{"compound": "IrRh2In4", "system": "(10-11) surface slab, ~8 Å thick, indexed on the ordered crystal's axes, outermost In replaced by Ga", "method": "DFT (PBEsol)", "vacuum work function [eV]": 4.35}
{"compound": "W3B2", "space_group": "P4/mbm", "system": "(101) surface, film 8.4 angstroms in thickness", "method": "hybrid DFT (HSE06)", "vacuum work function [eV]": 4.19}
{"compound": "Ca3RhIn3Ge2", "system": "(10-10) film, about 13 Å thick (on the ordered crystal's own axes), with Ba for the outermost Ca", "method": "DFT (r2SCAN)", "vacuum work function [eV]": 2.10}
{"compound": "YbNi2Si2", "space_group": "I4/mmm", "system": "(100) surface, film 5.8 angstroms in thickness", "method": "r2SCAN+SOC", "vacuum work function [eV]": 4.07}
{"compound": "CuAl11", "space_group": "C2/m", "system": "(100) surface, 7.2 Å film", "method": "DFT (PBEsol)", "vacuum work function [eV]": 3.94}
{"compound": "SrCuO2", "space_group": "Cmcm", "system": "(100) surface, 7.2 Å film", "method": "r2SCAN+D3(BJ)-ATM", "vacuum work function [eV]": 2.22}
{"compound": "WMo2Ru3", "space_group": "P-6m2", "system": "(11-20) surface, film 5.5 angstroms in thickness", "method": "hybrid DFT (HSE06)", "vacuum work function [eV]": 4.44}
{"compound": "TiMoAl4", "space_group": "Imma", "system": "(110) surface, 8.2 Å film", "method": "hybrid DFT (HSE06)", "vacuum work function [eV]": 4.32}
{"compound": "Nb3In", "space_group": "P4/mmm", "system": "(110) surface, film 12.0 angstroms in thickness", "method": "r2SCAN+SOC", "vacuum work function [eV]": 4.65}
{"compound": "Zr2Ge", "system": "(100) film, about 10 Å thick, with Sc for the outermost Zr", "method": "DFT (PBEsol)", "vacuum work function [eV]": 3.38}
{"compound": "TiNi2CuAl2", "space_group": "Amm2", "system": "(010) surface, film 4.2 angstroms in thickness", "method": "HISS", "vacuum work function [eV]": 4.74}
{"compound": "CaNi4Sb2", "space_group": "I4/mcm", "system": "(100) surface, film 7.6 angstroms in thickness", "method": "hybrid DFT (HSE06)", "vacuum work function [eV]": 4.44}
{"compound": "AgCuZn2", "space_group": "R-3m", "system": "(11-20) surface, film 6.9 angstroms in thickness", "method": "DFT (r2SCAN)", "vacuum work function [eV]": 4.27}
{"compound": "ordered Hf0.5Zr0.5Ga", "space_group": "I-4m2", "system": "(001) surface, film 10.1 angstroms in thickness", "method": "DFT (PBEsol)", "vacuum work function [eV]": 3.18}
{"compound": "Pt5Zn2Al", "space_group": "Pbam", "system": "(100) surface, film 5.4 angstroms in thickness", "method": "r2SCAN+SOC", "vacuum work function [eV]": 4.84}
{"compound": "ZrTi5", "space_group": "P-62m", "system": "(10-10) surface, film 17.7 angstroms in thickness", "method": "BEEF-vdW", "vacuum work function [eV]": 3.41}
{"compound": "Ta10Nb", "space_group": "C2/m", "system": "(001) surface, film 21.3 angstroms in thickness", "method": "r2SCAN+SOC", "vacuum work function [eV]": 3.75}
{"compound": "IrPtNi2Al4", "space_group": "I4mm", "system": "(100) surface, film 10.1 angstroms in thickness", "method": "OFR2", "vacuum work function [eV]": 4.84}
{"compound": "RhPt2Al3", "space_group": "P4/mmm", "system": "(110) surface, film 8.2 angstroms in thickness", "method": "optB88-vdW", "vacuum work function [eV]": 4.84}
{"compound": "ScSbSe3", "system": "Pb_Sb in a sheet, substituted fraction x = 1/4", "method": "r2SCAN+rVV10", "remark": "doubtful", "vacuum work function [eV]": 6.04}
{"compound": "Sc5MnCu4", "space_group": "P4/mmm", "system": "(101) surface, film 12.5 angstroms in thickness", "method": "HISS", "remark": "doubtful", "vacuum work function [eV]": 3.53}
{"compound": "TaSiP", "system": "(100) surface slab, ~8 Å thick, indexed on the ordered crystal's axes, outermost Ta replaced by W", "method": "DFT (r2SCAN)", "vacuum work function [eV]": 4.85}
{"compound": "LaYPt2", "space_group": "Amm2", "system": "(110) surface, film 10.2 angstroms in thickness", "method": "MS-B86bl", "vacuum work function [eV]": 2.89}
{"compound": "ordered In0.25Ga0.75Se0.875S0.125", "system": "I_Se (site 1 of 7) in a sheet, substituted fraction x = 1/14", "method": "PBEsol+D3(BJ)", "remark": "doubtful", "vacuum work function [eV]": 4.19}
{"compound": "V2Te3", "system": "ultrathin sheet", "method": "optB88-vdW", "vacuum work function [eV]": 4.70}
{"compound": "HfMoN", "space_group": "P4/nmm", "system": "(101) surface, film 8.8 angstroms in thickness", "method": "DFT (PBEsol)", "vacuum work function [eV]": 4.27}
{"compound": "Ti3Mo2", "space_group": "R-3m", "system": "(0001) surface, 4.6 Å film", "method": "DFT (PBEsol)", "vacuum work function [eV]": 3.75}
{"compound": "YWO4", "space_group": "Cmmm", "system": "(010) surface, film 10.3 angstroms in thickness", "method": "DFT (PBEsol)", "vacuum work function [eV]": 3.75}
{"compound": "Ti2W3", "space_group": "R-3m", "system": "(0001) surface, film 13.7 angstroms in thickness", "method": "DFT (LDA)", "vacuum work function [eV]": 3.07}
{"compound": "ZnAl3", "space_group": "C2/m", "system": "(010) surface, 5.6 Å film", "method": "vdW-DF3-opt1", "vacuum work function [eV]": 4.43}
{"compound": "BaZn2", "space_group": "Imma", "system": "(110) surface, film 6.3 angstroms in thickness", "method": "DFT (PBEsol)", "vacuum work function [eV]": 2.73}
{"compound": "MgZnBi", "system": "Sb_Bi in a sheet, substituted fraction x = 1/8", "method": "DFT (r2SCAN)", "remark": "doubtful", "vacuum work function [eV]": 4.07}